DFT results

Formula, Case, Method, Remark, Result
4H-CSi, "fluorine at the carbon position adjacent to nitrogen at the carbon position, 4H polytype, charge -1, spin 1/2, on the hexagonal site of C and the quasi-cubic site of C, about C1 symmetry", PBEsol on HSE06 geometries, -, total carbon spin population 0.29 electrons; total fluorine spin population 0.03 electrons; total nitrogen spin population 0.00 electrons; total silicon spin population 0.68 electrons
scission of surface-bound CH2N(CH2)CHC(CH2)O into surface-bound CH2NCHC(CH2)O and CH2 on Cu(111), -, harmonic transition-state theory on optB88-vdW//rev-vdW-DF2, the same calculation in rev-vdW-DF2 missed its lab check on barriers, "base-10 logarithm of the forward reaction rate constant in s⁻¹ at 200 °C -1.3; base-10 logarithm of the forward reaction rate constant in s⁻¹ at 300 °C 1.4; base-10 logarithm of the forward reaction rate constant in s⁻¹ at 400 °C 3.3; log10 of the reverse rate constant in s⁻¹ at 300 °C, per site at unit coverages 5.1"
isolated F⁰–Xe⁰ atom pair, "lowest-energy electronic solution found, vs. two non-interacting atoms", scalar-relativistic PBE0, not checked against measurements, interaction energy ΔE_int at 1.1 Å 48.31 eV; interaction energy ΔE_int at 1.2 Å 29.32 eV; interaction energy ΔE_int at 1.3 Å 17.84 eV; interaction energy ΔE_int at 1.4 Å 10.86 eV; interaction energy ΔE_int at 1.5 Å 6.559 eV; interaction energy ΔE_int at 1.6 Å 3.869 eV
adlayer of RhCp on Rh(211), supercell area of 1.07 nm², r2SCAN+rVV10//rev-vdW-DF2, not checked against measurements; the slab's lower magnetic state isn't used, "mean energy of formation per adsorbate from Rh(s), CH4(g) and H2(g) at 0.9 per nm² 4.52 eV; mean energy of formation per adsorbate from Rh(s), CH4(g) and H2(g) at 1.9 per nm² 4.54 eV; mean energy of formation per adsorbate from Rh(s), CH4(g) and H2(g) at 2.8 per nm² 4.67 eV; mean energy of formation per adsorbate from Rh(s), CH4(g) and H2(g) at 3.7 per nm² 4.97 eV"
RuCl2(CO)3* + AlH3* → RuCl(CO)3* + AlH3Cl* step on the (100) surface of RuAl with Al termination, -, rev-vdW-DF2, "this method missed its lab check; no saddle, as the path falls straight to the products", energy barrier of the proposed pathway from the isolated adsorbed reactants 0.21 eV
amorphous phase of InGaZnO4 (3 K/ps quench), "O atom (bonded to 2 In and 1 Ga; 3.71 Å from the defect) at interstitial H (charge +1; as a hydroxyl; nearest metals Zn at 2.4 Å, In at 2.7 Å, Zn at 2.9 Å, Ga at 3.0 Å and Zn at 3.0 Å)", DFT (r2SCAN), "not checked against measurements; a learned potential made the glass; includes a lasting rearrangement of the glass; without the cell's charged background, about 0.2 eV higher per unit of positive charge; with the core hole its sign may differ", initial-state contribution to the O 1s binding energy shift from the average over O atoms in the defect-free film -0.10 eV; initial-state oxygen 1s core-electron binding energy minus that of the same atom without the defect -0.16 eV
a-SiO2 with a surface OH coverage of 4.1 per nm², "reaction C2H3O2* + H* → AcOH at a full inhibitor layer of acetic acid (bound by AcOH + OH* → C2H3O2* + H2O; 3.4 per nm²), surface cell area 1.45 nm²", transition-state theory on HSE06-D3(BJ)//r2SCAN+rVV10, r2SCAN+rVV10 missed its lab check on layers' densities and losses; one patch of a glass that a learned potential made; the loss may only thin the layer; the slab has a lower form, "log10 of the net rate per site in s⁻¹ at 150 °C, ignoring competing reactions -4.5; log10 of the net rate per site in s⁻¹ at 250 °C, ignoring competing reactions -1.2; log10 of the net rate per site in s⁻¹ at 350 °C, ignoring competing reactions 1.1; log10 of the net rate per site in s⁻¹ at 450 °C, ignoring competing reactions 2.8"
Σ9 (7 7 10)/(-1 -1 14)[1-10] asymmetric tilt grain boundary in bcc W, -, DFT (r2SCAN), -, nearest-neighbor W-W distance (shortest) 2.48 Å